First-principles data

| crystal | symmetry | method | result |
|---|---|---|---|
| tetragonal Co9Si4Tb | I4/mcm, #140 | r²SCAN | Tb local moment (4f moments not included) -0.06 μ_B; Si local moment (4f moments not included) -0.05 μ_B |
| La4Ge5Si2 | P2/m | r²SCAN | rigidity modulus 44.2 GPa; Young modulus 110 GPa; Poisson coefficient 0.25; mass density 6.17 g/cm³; bulk modulus (K) 72.1 GPa; universal anisotropic index 0.49 |